crystal  case  theory  remark  result
gas-phase ion-pair formation e⁻ + Ti(NMe2)2 → Ti(NMe2)⁺ + NMe2⁻ + e⁻  -  PBE0-D3(BJ)//ωB97X-D3(BJ)  not checked against measurements  thermochemical reaction threshold ΔE(0 K) 8.93 eV
gaseous MnCl2  name: manganese dichloride  ωB97X-D3(BJ)  -  charge on the Mn atom from Hirshfeld population analysis (HPA) 0.56 e; Hirshfeld charge on each Cl atom -0.28 e; Hirshfeld ρs(Mn) 4.76; Hirshfeld spin population on each Cl atom 0.12
bare Co(0001)  surface Co atom (bonded to 9 Co, and to Al of the adsorbate; level with the adsorbate-free surface's top heavy atom; one of 3 alike) beside reacted AlMe3 (split into CH3Al (on Co) and 2 × CH3 (on Co)), coverage 1.19 per nm²  PBEsol ΔSCF on r2SCAN+rVV10 geometries  its lab check passed, but had no case like this; its calibration, in a metal, may not carry over; other products may be lower; about the mean of a spin-split line  Co 2p3/2 core-level binding energy relative to EF (calibrated against one experimental peak) 778.19 eV
dissociative electron attachment to gas-phase CoBr(CO) producing CoBr⁻ and CO  -  B2GP-PLYP-D3(BJ)//ωB97X-D3(BJ)  not checked against measurements; a ground state's spin is unsure  thermochemical reaction threshold ΔE(0 K) 0.91 eV
low-density a-InGaZnO4 (ρ = 5.24 g/cm³)  Zn atom (bonded to 4 O; 2.50 Å from the defect) at an O vacancy holding two H (charge +2; as one H on metal and a hydroxyl; the missing O was bonded to 2 Ga and 1 Zn; nearest metals Ga at 1.7 Å, Ga at 1.9 Å, In at 4.0 Å, Ga at 4.0 Å and Zn at 4.2 Å)  LAK on r2SCAN geometries  such values missed their lab check; a learned potential made the glass  ⁶⁷Zn quadrupole coupling constant (C_Q) 15.6 MHz
Ir thermal ALD on Ir(111) with IrCl3 as the precursor and Zn(C2H5)2 as the co-reactant  doses: 10 Pa for 2 s then 100 Pa for 10 s, with 5 s purges  a mean-field microkinetic model on optB88-vdW//rev-vdW-DF2 (worse than guessing on published processes)  this model missed its lab check; no growth of Ir, with solid C favoured; that may be false, as this functional puts deposition too far uphill; the outcome rests on a by-product's vapour pressure, which is very unsure  net Ir deposition per ALD cycle at 100 °C 0.14 atoms/nm²
N_O defect in a-In-Ga-Zn-O with a cation ratio of In:Ga:Zn = 4:1:1  O site originally coordinated by four In atoms at 2.05, 2.18, 2.26 and 2.46 Å  HSE06  a learned potential made the glass; not checked against measurements, and a related check on crystals missed; one site in one model  O vacancy filling energy relative to ½N2 (q = 0 empty, q = -1 filled, EF at the CBM, negative if exothermic) 1.19 eV; O vacancy filling energy relative to ½N2 (q = +2 empty, q = -1 filled, EF at the CBM, negative if exothermic) 2.20 eV
reaction Mo(Cp)* + O* → Mo* + cyclo[CH(O)CHCHCHCH]* on Mo(111)  -  r2SCAN+rVV10//rev-vdW-DF2  the same calculation in rev-vdW-DF2 missed its lab check; a lower path, on which other bonds change too, may exist; only an estimate, as no saddle converged  energy barrier measured from the isolated adsorbed reactants 3.63 eV
zirconium substituted on the hafnium site at the 180° domain wall on (100) in ferroelectric Pca2_1 Hf0.5Zr0.5O2  with the tetragonal pattern reversed and the polar layers in register, cations ordered in planes that alternate along c, charge 0, defect at (0, 0, 0) of the non-polar parent's cell, one defect per 51 Å² of wall  PBEsol on r2SCAN+rVV10 geometries  not checked against measurements  trapping energy of the defect at the domain wall, positive if attractive 0.027 eV; magnitude of the defect energy difference between the two domains 0.000 eV
CHCO adsorbed on Rh(111) with a precoverage of 6.0 CH3C nm⁻²  slab cell with a surface area of 1.01 nm²  optB88-vdW//rev-vdW-DF2  the same calculation in rev-vdW-DF2 missed its lab check on clean surfaces  formation energy (gas-phase references: CH4, H2O, H2) 2.40 eV; weakening of adsorption relative to the clean surface (positive if weaker) -0.01 eV
the gas-phase dissociative electron attachment e⁻ + SiCl2(SMe) → SiCl2 + SMe⁻  -  r2SCAN-D4//ωB97X-D3(BJ)  not checked against measurements  thermochemical reaction threshold ΔE(0 K) 0.44 eV
the reactant complex of the gas-phase protolysis Ir(EtCp)(cod) + CH3OH → Ir(CH3O)(cod) + EtCpH  singlet; EtCpH: 1-ethylcyclopentadiene, cod: 1,5-cyclooctadiene  ωB97M-V//ωB97X-D3(BJ)  not checked against measurements  ΔH_298 with respect to the isolated reactants -27.9 kJ/mol
Ge(100)-(2×1)-H phase with all dimers doubly occupied as H–Ge–Ge–H  band of the antisymmetric C-H stretch of CH3 bonded to Si (6 modes per cell) at the reacting site after the step Ge-H* + SiMe3(NMe2) → Ge-SiMe3* + HNMe2, 1.3 nm² per periodic cell  r2SCAN+rVV10  the product may have lower forms  position of the band's lowest-lying mode in the harmonic approximation 3084 1/cm; harmonic wave number of the uppermost mode in the band 3107 1/cm; harmonic infrared absorption frequency for surface-normal polarisation 3087 1/cm; harmonic frequency ω as probed by a surface-parallel IR field 3099 1/cm
amorphous SiO2 with 4.1 OH per nm²  isopropoxodimethylaluminium adsorbed on a full inhibitor layer of bis(dimethylamino)dimethylsilane (bound by SiMe2(NMe2)2 + H* → SiC4H12N* + C2H7N; 2.1 per nm²), less one molecule per cell,, 1.45 nm² cell  r2SCAN+rVV10  one patch of a glass that a learned potential made; the reference layer relaxed to a lower form; the slab has a lower form  shortest O–H distance between the molecule and the surface (O in the molecule, H in the surface) 1.50 Å; nearest-neighbor distance from the molecule's Al to inhibitor N 2.03 Å; vertical distance of the precursor's Al above the undisturbed layer's highest heavy atom 0.3 Å; Bader net charge of the adsorbate 0.05 e
the gas-phase ligand exchange Ir(acac)(CO)2 + SiH2I2 → IrI(CO)2 + SiH2IOC(CH3)(CHC(CH3)(O))  acac: acetylacetonate  transition-state theory with Eckart tunneling on PW6B95-D3(BJ)//ωB97X-D3(BJ)  not checked against measurements  log10 k_HPL at 100 °C (k in cm³/molecule/s) -25.4; log10 k_HPL at 200 °C (k in cm³/molecule/s) -23.4; log10 k_HPL at 300 °C (k in cm³/molecule/s) -22.0; log10 k_HPL at 400 °C (k in cm³/molecule/s) -21.1
amorphous oxide with a metal composition of In:Ga:Zn = 3:1:2  In atom (bonded to 6 O; 3.65 Å from the defect) at an O vacancy holding two H (charge 0; as two H on metals; the missing O was bonded to 1 In, 1 Ga and 2 Zn; nearest metals Zn at 1.9 Å, Ga at 1.9 Å, Zn at 2.2 Å, In at 2.8 Å and Ga at 3.4 Å)  LAK on r2SCAN geometries  such values missed their lab check, which had only other elements; a learned potential made the glass  ¹¹⁵In nuclear quadrupole coupling constant (C_Q) -288 MHz